DFT results

At the optB88-vdW//rev-vdW-DF2 level, the reaction Rh(CH2CHCHCH2)(Cp)* → Rh(cyclo[CCHCHCHCH])(CH2CHCHCH2)* + H* on Rh(211) precovered with 11.2 H per nm² (1.78 nm² cell) (remark: the same calculation in rev-vdW-DF2 missed its lab check on clean surfaces' barriers) shows an activation barrier relative to the adsorbed reactant of 0.55 eV and a transition-state energy relative to the gas-phase reactant of -2.12 eV.